Calculated properties

GeSi₁₅ in No. 25, point defect Siᵢ⁰, 32-atom cell
functional: r2SCAN-L
calculated largest eigenvalue gap in the neighborhood of the Fermi level: 0.638 eV
calculated electronic gap between occupied and empty levels: 0.000 eV

Sc₄GaC₂Sb in No. 187, (11-20) face, 8.3 Å film
functional: HSE06
workfunction: 2.81 eV

NbCo4Ni in F-43m, neutral Nb-on-Co antisite, 24-atom cell, from the pure elements
functional: PBEsol
defect formation enthalpy ΔH_f: 0.72 eV

Ta₂Sn₃Se₁₀ in No. 2, point defect V_Ta⁰, 30-atom cell
functional: vdW-DF-cx
electronic DOS in a window of about ±0.4 eV centered on the Fermi energy: 0.298 states/eV per atom

In4GaAl3P8 in Cm
functional: r2SCAN
a: 13.91 angstrom
unit-cell parameter b: 8.048 angstrom
c-axis lattice parameter: 6.961 angstrom

TiVGe in No. 62
functional: LDA
calculated band-gap energy: 0.00 eV

TaPt2SSe5 in Cm
functional: SG4
electronic DOS in a window of about ±0.2 eV centered on the Fermi energy: 0.439 states/eV per atom

MoRu₄Al₃ in No. 139, point defect Ag_Ru, 1 in 16
functional: PBEsol
remark: doubtful
substitutional energy: 1.20 eV

MgCdIn₄O₈ in No. 12, point defect V_O⁰ (next to 1 Cd, 2 In and 1 Mg), 28-atom cell, from the pure elements
functional: HSE06
remark: doubtful: it includes the strain energy of another functional's geometry
defect formation enthalpy ΔH_f: 3.43 eV

MgBe₂Zn₂S₅ in No. 160
functional: SevenNet-l3i5 (machine-learned potential)
formation energy per atom: -0.97 eV/atom

MgY₂S₃ in No. 164, point defect Yᵢ⁰, 24-atom cell
functional: HSE06
electronic DOS in a window of about ±0.4 eV centered on the Fermi energy: 0.316 states/eV per atom

Ta2Nb4As3P3 in C2, Sb substituting for P (next to 3 Nb and 3 Ta), 1 in 9
functional: PBEsol
calculated electronic gap between occupied and empty levels: 0.000 eV